First-principles data

compound & case & theory & Eckart tunneling factor at the highest transition state (100 °C) & Eckart tunneling factor at the highest transition state (200 °C) & Eckart tunneling factor at the highest transition state (300 °C) & Eckart tunneling factor at the highest transition state (400 °C) \\
\hline
vapor-phase abstraction reaction of Ga(CH3)3 with chlorine atoms producing Ga(CH2)(CH3)2 and HCl & - & ωB97M-V//ωB97X-D3(BJ) & 1 & 1 & 1 & 1 \\
gas-phase reaction WCl5 + B(OH)(OSiH3)2 → W(OB(OSiH3)2)Cl4 + HCl & second reactant: a molecular model of boron's hydroxyl; surface modeled: silica & ωB97M-V//ωB97X-D3(BJ) & 1.8 & 1.4 & 1.3 & 1.2 \\
the gas-phase protolysis WF6 + CH3CH(CH3)OH → W(CH3CH(CH3)O)F5 + HF & - & ωB97M-V//ωB97X-D3(BJ) & 1.1 & 1.1 & 1 & 1 \\
vapor-phase abstraction reaction of Nb(CH3O)5 with hydrogen atoms producing Nb(CH3O)4(HCHO) and H2 & - & ωB97M-V//ωB97X-D3(BJ) & 3 & 2 & 1.6 & 1.4 \\
gas-phase reaction between OsO4 and H2O yielding the addition product OsO3(OH)2 & - & ωB97M-V//ωB97X-D3(BJ) & 2.5 & 1.7 & 1.4 & 1.3 \\
gas-phase reaction MoF5 + HI → MoF4I + HF & - & ωB97M-V//ωB97X-D3(BJ) & 1.6 & 1.3 & 1.2 & 1.2 \\
the gas-phase reaction MoOF4 + SiF(OH)(OSiH3)2 → MoO(OSiF(OSiH3)2)F3 + HF & second reactant: a molecular model of a silanol beside a fluoride; surface modeled: silica & ωB97M-V//ωB97X-D3(BJ) (ωB97X-V for some structures) & 1.4 & 1.2 & 1.2 & 1.1 \\
the gas-phase silylation Ti(CH3)Cl3 + SiH4 → Ti(SiH3)(CH3)Cl2 + HCl & - & ωB97M-V//ωB97X-D3(BJ) & 1.1 & 1.1 & 1 & 1 \\